## trigonal InGa5P4As2 [#156], constrained to the InAl5P4As2 lattice
GW (G0W0 from PBEsol) results
calculated lowest direct bandgap: 1.074 eV

## tetragonal SrZn2SnGe [#107]
HSE06 results
calculated band gap: 0.00 eV